DFT results

2D heterostructure SnSb2Te4/GaSe
functional: r2SCAN+rVV10 with HSE06 band edges
conduction-band edge of SnSb2Te4 above that of GaSe: -1.06 eV

In2Se3-tet on GaGeTe
functional: r2SCAN+rVV10 with HSE06 band edges
conduction-band edge of In2Se3-tet above that of GaGeTe: -0.183 eV

2D heterostructure MoSi2N4/GaGeTe
functional: r2SCAN+rVV10 with HSE06 band edges
conduction-band edge of MoSi2N4 above that of GaGeTe: 0.0965 eV

2D heterostructure BN/ZrS3
functional: r2SCAN+rVV10 with HSE06 band edges
conduction-band edge of BN above that of ZrS3: 3.58 eV

2D heterostructure ZrSe2/MoS2
functional: r2SCAN+rVV10 with HSE06 band edges
conduction-band edge of ZrSe2 above that of MoS2: -0.734 eV

2D heterostructure MoxW1−xS2 (x = 0.25)/PtSe2
functional: r2SCAN+rVV10 with HSE06 band edges
conduction-band edge of Mo0.25W0.75S2 above that of PtSe2: 0.228 eV

WSTe on PtSSe
functional: r2SCAN+rVV10 with HSE06 band edges
conduction-band edge of WSTe above that of PtSSe: 0.837 eV

2D heterostructure PtTeSe/MoSeS
functional: r2SCAN+rVV10 with HSE06 band edges
conduction-band edge of PtTeSe above that of MoSeS: -0.182 eV

2D heterostructure antimonene/WSe2
functional: r2SCAN+rVV10 with HSE06 band edges
conduction-band edge of antimonene above that of WSe2: 0.0890 eV

2D heterostructure ZnPS3/GeS
functional: r2SCAN+rVV10 with HSE06 band edges
conduction-band edge of ZnPS3 above that of GeS: -0.251 eV

2D heterostructure InOCl/ZrS2
functional: r2SCAN+rVV10 with HSE06 band edges
conduction-band edge of InOCl above that of ZrS2: 0.574 eV

2D heterostructure MoxW1−xTe2 (x = 0.25)/PtSeTe
functional: r2SCAN+rVV10 with HSE06 band edges
conduction-band edge of Mo0.25W0.75Te2 above that of PtSeTe: 0.0316 eV

2D heterostructure YOBr/ZrNBr
functional: r2SCAN+rVV10 with HSE06 band edges
conduction-band edge of YOBr above that of ZrNBr: 2.32 eV

SnO on MoSe2
functional: r2SCAN+rVV10 with HSE06 band edges
conduction-band edge of SnO above that of MoSe2: 1.59 eV

2D heterostructure Mg(OH)2/SnSe2
functional: r2SCAN+rVV10 with HSE06 band edges
remark: unreliable, as it has next to no gap
conduction-band edge of Mg(OH)2 above that of SnSe2: 3.70 eV

2D heterostructure MoSeTe/MoxW1−xTe2 (x = 0.5)
functional: r2SCAN+rVV10 with HSE06 band edges
conduction-band edge of MoSeTe above that of Mo0.5W0.5Te2: 0.205 eV

2D heterostructure WSi2N4/MoTeS
functional: r2SCAN+rVV10 with HSE06 band edges
conduction-band edge of WSi2N4 above that of MoTeS: 1.82 eV

2D heterostructure GeSe/HfNBr
functional: r2SCAN+rVV10 with HSE06 band edges
conduction-band edge of GeSe above that of HfNBr: 0.884 eV